- C atom occupying a grain-boundary interstice in hcp Ru, asymmetric 22° boundary, (10 -9 -1 7)/(5 -11 6 7), MLFF-screened site, rank 53 out of 101 counting from the most stable, areal solute concentration 0.84 atoms/nm²: r2SCAN meta-GGA (remark: not checked against measurements) segregation energy, E_seg = E(segregated) − E(most stable site in bulk Ru) -0.82 eV